## VHgO₃ in C2/m, monoclinic
DFT (r2SCAN) results
ε_inf: 5.60

## ScLaGe in I4/mmm, tetragonal
r2SCAN+rVV10 results
spin polarization P of the electric current (P < 0 for minority spin): 53 %
root mean square Fermi velocity: 2.94 10⁵ m/s
minimum plasma frequency over all directions: 1.40 eV
ρλ: 34.4 10⁻¹⁶ Ω m²
resistivity × electron MFP, best axis: 27.0 10⁻¹⁶ Ω m²
(ρλ)_max (worst axis): 75.9 10⁻¹⁶ Ω m²

## Th₂NaAs₃ in Immm, orthorhombic
r2SCAN+rVV10 results
cell volume per atom: 28 Å3/atom

## SmTlO₂ in R-3m, rhombohedral
DFT (r2SCAN) results
cell volume per atom: 18 Å3/atom